r²SCAN gives barium copper technetium oxide (Ba2CuTcO6) (space group Fm-3m, #225) (remark: the magnetic order is undecided) a magnetic moment per atom of 0.0 μB per atom.
GGA-PBE gives iron vanadium molybdenum oxide (FeVMoO7) (space group Cc, #9) a magnetic moment per atom of 0.0 μB per atom.
r²SCAN gives samarium iridium phosphide (SmIr2P2) (space group C2, #5) (remark: 4f moments left out) a magnetic moment per atom of 0.0 μB per atom.
r²SCAN gives tungsten cobalt boride (W4CoB) (space group I422, #97) a magnetic moment per atom of 0.2 μB per atom.
r²SCAN predicts that Gd2O2Se (space group I4/mmm, #139) has a magnetic moment per atom of 0.0 μB per atom.
r2SCAN+U+rVV10 predicts that Rb2Mo2OBr6 (space group I4/mmm, #139) has a magnetic moment per atom of 0.0 μB per atom.
r²SCAN predicts that BaYb3O4 (space group Pm-3m) has a magnetic moment per atom of 0.0 μB per atom.
r²SCAN gives magnesium rhodium palladium hydride (MgRhPdH5) (space group P4mm, #99) a magnetic moment per atom of 0.0 μB per atom.
HSE predicts that B2SbAs (space group I-42d, #122) has a magnetic moment per atom of 0.0 μB per atom.
r²SCAN gives MoClF2 (space group Imma) a magnetic moment per atom of 0.0 μB per atom.
r²SCAN gives europium palladium phosphide (EuPdP) (space group P63/mmc, #194) a magnetic moment per atom of 2.2 μB per atom.
r2SCAN+rVV10 predicts that thallium cobalt oxide (TlCoO2) (space group I-42d, #122) has a magnetic moment per atom of 0.0 μB per atom.